Computed values

Formula; Space group; Case; Theory; Lowest optical phonon frequency at Γ (imaginary shown as negative) [cm^-1]
ordered Sn0.5Ge0.5O; P4/nmm; +3% biaxial strain parallel to (001); rev-vdW-DF2; -124.5